r2SCAN+rVV10 predicts that the added Co atom (originally bonded to 3 Co) carrying 2 Cl and 1 PMe3 on Co(0001) with one atom added on the surface (surface unit cell of 1.31 nm²) (remark: a state may be metastable) has a Bader charge of the Co atom of 0.43 e, a total Bader charge of the ligands of -1.02 e, an outward displacement of the Co atom of 0.13 Å, a length of the Co atom's shortest bond to the surface of 2.27 Å and a number of the Co atom's remaining bonds to the surface of 3.
r2SCAN+rVV10 gives a top Co atom (originally bonded to 5 Cl) carrying 1 en (en = ethylenediamine) on CoCl2(10-14) (1.49 nm² cell) a Bader charge of the Co atom of 1.23 e, a total Bader charge of the ligands of 0.22 e, an outward displacement of the Co atom of 0.20 Å, a length of the Co atom's shortest bond to the surface of 2.34 Å and a number of the Co atom's remaining bonds to the surface of 5.
r2SCAN predicts that substitutional Co on the Al site in monoclinic Al7N8Sc (space group Cm) (ordered alloy, Wyckoff position 2a, coordinated by 4 N at an average distance of 1.91 Å) (remark: this charge state isn't settled) has a Bader charge of the Co atom (defect charge +2) of 1.31 e.
r2SCAN gives Co on Ga's site in GaAl7N8 (space group Cm) (an ordered alloy) (remark: this charge state isn't settled) a Bader charge of the Co atom (defect charge +1) of 1.46 e.
HSE06 predicts that the in-layer Co interstitial defect in free-standing ML 2H-MoTe2 (remark: such sites, shapes and spins missed their lab check) has a Bader charge of the Co atom (charge -2) of 0.01 e.